With r²SCAN, we obtain for calcium iridium germanide (CaIr₂Ge₄) [Pnma] a states at Fermi level with spin-orbit coupling of 0.29 per eV per atom.
Calculations on the Mg-Pt-In compound Mg₃Pt₂In [Fd-3m] with r²SCAN yield a states at Fermi level with spin-orbit coupling of 0.37 per eV per atom.
With r²SCAN, we obtain for scandium platinum germanide (Sc₅Pt₄Ge₆) [Immm] a states at Fermi level with spin-orbit coupling of 0.26 per eV per atom.
Calculations on the Hf-Mo-Mn compound HfMoMn [Imma] with r²SCAN yield a states at Fermi level with spin-orbit coupling of 0.63 per eV per atom.
With r²SCAN, we obtain for the Y-Pd-Al-Sn compound Y₃PdAl₃Sn₂ [P-62m] a states at Fermi level with spin-orbit coupling of 0.43 per eV per atom.
Calculations on platinum gallium oxide (Pt₃GaO₈) [R-3m] with r2SCAN+rVV10 yield a states at Fermi level with spin-orbit coupling of 0.57 per eV per atom.
With r²SCAN, we obtain for the La-Mg-Pt compound LaMg₅Pt₂ [Immm] a states at Fermi level with spin-orbit coupling of 0.52 per eV per atom and a cohesive energy with spin-orbit coupling of 3.50 eV/atom.
With r²SCAN, we obtain for lithium lanthanum platinum oxide (LiLa₂PtO₆) [P2₁/c] a states at Fermi level with spin-orbit coupling of 0.32 per eV per atom and a cohesive energy with spin-orbit coupling of 5.63 eV/atom.